Task: estimate the ωB97X-D3(BJ) result for gaseous GaMe2(OMe) (name: methoxodimethylgallium).
Answer: Ga Hirshfeld charge 0.56 e, Hirshfeld partial charge on each Me ligand -0.14 e and Hirshfeld partial charge on the methoxido ligand -0.28 e

Task: estimate the ωB97X-D3(BJ) result for gaseous GaCl(PH3) (name: chloro(phosphine)gallium).
Answer: Ga Hirshfeld charge 0.23 e, Cl Hirshfeld charge -0.31 e and Hirshfeld charge of the phosphine ligand 0.09 e

Q: What does ωB97X-D3(BJ) give for gaseous Ga(OH)3⁻ (doublet, anion of: trihydroxogallium)?
A: The Ga Hirshfeld charge is 0.18 e, the Hirshfeld charge per hydroxo ligand is -0.39 e, the Hirshfeld spin on Ga is 0.75 and the Hirshfeld spin population on each OH ligand is 0.08.

Task: estimate the ωB97X-D3(BJ) result for gaseous GaMe2(NC4H8)⁺ (doublet, cation of: dimethyl(pyrrolidino)gallium).
Answer: Ga Hirshfeld charge 0.64 e, Hirshfeld partial charge on each Me ligand -0.05 e, Hirshfeld charge on the pyrrolidino ligand 0.46 e, Hirshfeld spin on Ga 0.04, Hirshfeld spin population on each methyl ligand 0 and Hirshfeld spin population on the pyrrolidino ligand 0.97

Task: estimate the ωB97X-D3(BJ) result for gaseous GaH2(AsH3)⁺ (singlet, cation of: (arsine)dihydridogallium).
Answer: Ga Hirshfeld charge 0.59 e, partial charge (Hirshfeld) per terminal H on the central Ga -0.05 e and Hirshfeld charge on the arsine ligand 0.52 e

Q: What does ωB97X-D3(BJ) give for gaseous Ga(CH2Ph)Cl2⁺ (doublet, cation of: (benzyl)dichlorogallium)?
A: The Ga Hirshfeld charge is 0.57 e, the Hirshfeld charge on the benzyl ligand is 0.66 e, the Hirshfeld charge per Cl atom is -0.12 e, the Hirshfeld spin on Ga is 0.08, the Hirshfeld spin population on the benzyl ligand is 0.87 and the Hirshfeld spin population on each Cl atom is 0.03.

Task: estimate the ωB97X-D3(BJ) result for gaseous GaBrI⁺ (singlet, cation of: bromoiodogallium).
Answer: Ga Hirshfeld charge 0.68 e, Br Hirshfeld charge 0.10 e and I Hirshfeld charge 0.23 e

Q: What does ωB97X-D3(BJ) give for gaseous GaH2(NEtMe)⁻ (doublet, anion of: (ethylmethylamido)dihydridogallium) (remark: the ion is at best metastable)?
A: The Ga Hirshfeld charge is -0.11 e, the partial charge (Hirshfeld) per terminal H on the central Ga is -0.21 e, the Hirshfeld charge on the NEtMe ligand is -0.46 e, the Hirshfeld spin on Ga is 0.75, the Hirshfeld spin population on each terminal H atom bonded to the central Ga is 0.06 and the spin population on the NMeEt fragment from Hirshfeld analysis is 0.13.